Computed values

strontium bismuth iron oxide Sr2BiFeO6 (space group No. 14)
functional: r²SCANh
magnetic moment per atom: 0.00 Bohr magnetons per atom

cobalt palladium fluoride CoPdF4 (space group No. 14)
functional: r²SCAN+U
magnetic moment per atom: 0.00 Bohr magnetons per atom

radium barium bromide RaBaBr4 (space group No. 123)
functional: r²SCAN+rVV10
magnetic moment per atom: 0.00 Bohr magnetons per atom

Sc(OH)2Br (space group P21/m)
functional: r²SCAN+rVV10
magnetic moment per atom: 0.00 Bohr magnetons per atom

AlSbTe (space group No. 12)
functional: r²SCANh
magnetic moment per atom: 0.00 Bohr magnetons per atom

4H-CdI2 (space group P63mc)
functional: r²SCAN+rVV10
magnetic moment per atom: 0.00 Bohr magnetons per atom

RbPt3Hg5 intermetallic (space group No. 191)
functional: DFT-r2SCAN
magnetic moment per atom: 0.00 Bohr magnetons per atom

cesium gadolinium chloride CsGdCl4 (space group No. 2)
functional: DFT-r2SCAN
magnetic moment per atom: 1.17 Bohr magnetons per atom

Mo2Ir intermetallic (space group No. 63)
functional: r²SCAN+rVV10
magnetic moment per atom: 0.00 Bohr magnetons per atom

NaAgAl2S4 (space group Pc)
functional: r²SCAN+rVV10
magnetic moment per atom: 0.00 Bohr magnetons per atom

Co19O20 (space group P-1)
functional: r²SCAN+U
magnetic moment per atom: 0.00 Bohr magnetons per atom

BaAgSeF (space group No. 129)
functional: r²SCANh
magnetic moment per atom: 0.00 Bohr magnetons per atom